With DFT-r2SCAN, we obtain for Cu₅AuZn₂ in Pbam a CIE 1976 lightness of 87, a CIELAB a* of 3, a CIELAB b* of 18 and a C* of 19.
With DFT-r2SCAN, we obtain for La₃Pt in Pnma an unscreened Drude plasma energy of 2.10 eV, a lowest principal unscreened plasma frequency of 2.02 eV, a position of the lowest plasmon resonance of 10.85 eV, a plasmonic FOM (−Re ε/Im ε) at 633 nm of 0.71, a solar absorptivity of the opaque material of 34 % and a luminous transmittance of a 10 nm thick film of 29 %.
Calculations on NbRu3Ge2 in P4/mmm with DFT-r2SCAN yield a Ru–Ge nearest-neighbor distance of 2.57 Å and a Nb–Ru nearest-neighbor distance of 2.77 Å.
With DFT-r2SCAN, we obtain for Ca₄Ir in I4₁/amd a C11 of 65.5 GPa, a C12 of 14.2 GPa, a C13 of 18.2 GPa, a C33 of 39.4 GPa, a C44 of 18.8 GPa and a C66 of 15.6 GPa.
Calculations on La₅CoAu₂ in Pbam with DFT-r2SCAN yield a N(E_F) of 1.09 per eV per atom.
Calculations on rhombohedral Cr2Se3 in R-3 with DFT-r2SCAN yield a solar absorptivity of the opaque material of 63 %, a luminous transmittance of a 10 nm thick film of 38 %, a width of the hyperbolic frequency range of 0.00 eV and a mean ε2 over 800–2500 nm (interband only, no Drude term) of 10.
With r²SCAN+rVV10, we obtain for GaBi in P4/nmm a mean ε2 over 800–2500 nm (interband only, no Drude term) of 26.
With r²SCAN+U, we obtain for Sr₂Cu(HSeO₃)₂(SeO₃)₂ in P1̄ a mean atomic spin moment of copper including its induced spin density of 1 μ_B.
With r²SCAN+rVV10, we obtain for BaU₂Te₅ in I4/mcm an average Bader charge of Ba of 1.42 e, an average Bader charge of U of 1.70 e and an average Bader charge of Te of -0.96 e.
With DFT-r2SCAN, we obtain for Mg₂ZnGa in Amm2 a Zn–Ga nearest-neighbor distance of 2.57 Å, a Mg–Zn nearest-neighbor distance of 2.76 Å and a Mg–Ga nearest-neighbor distance of 2.79 Å.
Calculations on Ca₂LaAg₉ in R3̄m with DFT-r2SCAN yield an average Bader charge of Ca of 1.37 e, an average Bader charge of La of 1.54 e and an average Bader charge of Ag of -0.48 e.
Calculations on BaSrInGa in Amm2 with DFT-r2SCAN yield a V/N of 36 Å^3/atom.